Within RPBE//rev-vdW-DF2, H scission step SiH2OC(CH3)(CHC(CH3)(O))* → SiHOC(CH3)(CHC(CH3)(O))* + H* on the (110) facet of Mo (remark: not checked against measurements) is found to have a surface reaction energy ΔE, each adsorbate in its own cell of -0.21 eV.

Within optB88-vdW//r2SCAN+rVV10, the reaction [C3H7O]* + Hf(NMe2)4 → NMe2* + [C3H7O]Hf(NMe2)3 (Hf(NMe2)4 = tetrakis(dimethylamido)hafnium) at a full inhibitor layer of isopropanol (bound by iPrOH → C3H7O* + ½ H2; 3.8 per nm²) on clean Ru(0001) surface (1.57 nm² supercell) (remark: not checked against measurements) is found to have a reaction energy from the separated reactants to the adsorbed products of -0.84 eV.

Within HSE06-D3(BJ)//r2SCAN+rVV10, the reaction N-H* + MoO2Cl2 → N-MoO2Cl* + HCl at a full inhibitor layer of butyltrihydroxysilane (bound by Si(nBu)(OH)3 + NH2* → SiC4H11O3* + NH3; 3.4 per nm²) on amorphous Si3N4 surface with 4.3 NH2 nm⁻² and 4.3 NH nm⁻² (1.16 nm² supercell) (remark: not checked against measurements; its edge-sharing tetrahedra may be unusually reactive; one patch of a glass that a learned potential made; other bonds change too; the separated products may be too high; the slab has a lower form) is found to have a reaction energy from the separated reactants to the separated products of 1.28 eV.

The reaction [C8H20NSi]* + HfCl4 → Cl* + [C8H20NSi]HfCl3* at a full inhibitor layer of butyl(dimethylamino)dimethylsilane (bound by SiMe2(nBu)(NMe2) → SiC8H20N* + ½ H2; 2.0 per nm²), less one molecule per cell, on clean W(110) surface (1.48 nm² supercell) was studied in optB88-vdW//r2SCAN+rVV10 (remark: not checked against measurements), where its reaction energy from the separated reactants to the adsorbed products equals 0.18 eV.

the surface reaction CH3N(C)CH_ads → CH3NCH_ads + C_ads over Rh(111) was studied in r2SCAN+rVV10//rev-vdW-DF2 (remark: not checked against measurements; the slab's lower magnetic state isn't used), where its surface reaction energy ΔE, each adsorbate in its own cell equals -0.73 eV.

Within optB88-vdW//r2SCAN+rVV10, the reaction [CH3O3S]* + Ru(EtCp)2 → EtCp* + [CH3O3S]Ru(EtCp) (Ru(EtCp)2 = bis(ethylcyclopentadienyl)ruthenium) at a full inhibitor layer of methanesulfonic acid (bound by MeSO3H + OH* → CH3SO3* + H2O; 3.4 per nm²) on amorphous SiO2 surface bearing 4.1 OH groups per nm² (1.45 nm² supercell) (remark: not checked against measurements; one patch of a glass that a learned potential made; the slab has a lower form) is found to have a reaction energy from the separated reactants to the adsorbed products of 1.54 eV and a reaction energy from the separated reactants to the separated products of 2.52 eV.

Within rev-vdW-DF2, SiHI3(ads) → SiHI2(ads) + I(ads) on Si-terminated C54-phase TiSi2(111) (remark: not checked against measurements) is found to have a surface reaction energy ΔE, each adsorbate in its own cell of -1.13 eV.

Ir(CH3NC(CH3)NCH2)* → Ir* + CH3NC(CH3)NCH2* on Ir(111) was studied in rev-vdW-DF2 (remark: this method puts whole depositions too far uphill), where its surface reaction energy ΔE, each adsorbate in its own cell equals 0.13 eV.

Within optB88-vdW//rev-vdW-DF2, the decomposition of Al(N(CH3)2)2* to Al(N(CH3)2)* and N(CH3)2* on the Al/Ni-terminated (110) surface of NiAl (remark: this method puts whole depositions too far uphill) is found to have a surface reaction energy ΔE, each adsorbate in its own cell of 0.83 eV.

Within r2SCAN+rVV10//rev-vdW-DF2, the reaction Cu(Cp)* → Cu* + (Cp)* on Al-terminated θ-CuAl2(001) (remark: this method puts whole depositions too far uphill; the surface itself rearranges) is found to have a surface reaction energy ΔE, each adsorbate in its own cell of 0.15 eV.